LAK ΔSCF on r²SCAN geometries gives an O atom (neighbours In at 2.08 Å (which has 5 O), In at 2.10 Å (6 O), In at 2.24 Å (6 O); 2.49 Å from the defect) at an O vacancy (charge 0; the missing O was bonded to 4 In; nearest metals In at 1.9 Å, In at 2.1 Å, In at 2.2 Å, In at 2.6 Å and In at 3.6 Å) in amorphous InGaO_x (In/Ga = 2/1) (remark: not checked against measurements; a learned potential made the glass; it may ionize in a larger cell) a core-level O 1s binding-energy shift (relative to its element's mean in the defect-free film) of -0.26 eV.

LAK ΔSCF on r²SCAN geometries predicts that an O atom (neighbours Ga at 1.86 Å (which has 5 O), Zn at 1.87 Å (4 O), In at 2.05 Å (5 O); 2.51 Å from the defect) at an O vacancy (charge +2; the missing O was bonded to 2 In and 2 Zn; nearest metals Zn at 2.2 Å, Zn at 2.4 Å, In at 2.5 Å, In at 2.7 Å and Ga at 2.9 Å) in amorphous indium gallium zinc oxide with an atomic ratio of In:Ga:Zn = 2:1:1 (remark: not checked against measurements; a learned potential made the glass; includes a lasting rearrangement of the glass; without the cell's charged background, about 0.2 eV higher per unit of positive charge) has a core-level O 1s binding-energy shift (relative to its element's mean in the defect-free film) of 0.09 eV.

HSE06 ΔSCF on r²SCAN geometries predicts that an O atom (neighbours Ga at 1.83 Å (which has 4 O), Ga at 1.87 Å (4 O), Zn at 1.97 Å (4 O); 2.55 Å from the defect) at an O vacancy holding one H (charge +1; as H on metal; the missing O was bonded to 3 Ga and 1 Zn; nearest metals Ga at 1.8 Å, Ga at 2.2 Å, Ga at 2.3 Å, Zn at 2.3 Å and Ga at 2.9 Å) in amorphous In-Ga-Zn oxide (In:Ga:Zn = 1:3:2) (remark: not checked against measurements; a learned potential made the glass; without the cell's charged background, about 0.2 eV higher per unit of positive charge) has a core-level O 1s binding-energy shift (relative to its element's mean in the defect-free film) of 0.43 eV.

r²SCAN ΔSCF predicts that an O atom (neighbours Ga at 2.04 Å (which has 5 O), In at 2.08 Å (5 O), In at 2.09 Å (5 O), Zn at 2.26 Å (5 O); 2.48 Å from the defect) at interstitial H (charge -1; as H on metal; nearest metals Zn at 1.6 Å, Ga at 1.8 Å, Ga at 2.7 Å, In at 3.1 Å and Ga at 3.3 Å) in amorphous InGaZnO4 (remark: not checked against measurements; a learned potential made the glass; usually not the lowest form at this charge; without the cell's charged background, about 0.2 eV higher per unit of positive charge) has a core-level O 1s binding-energy shift (relative to its element's mean in the defect-free film) of -0.38 eV.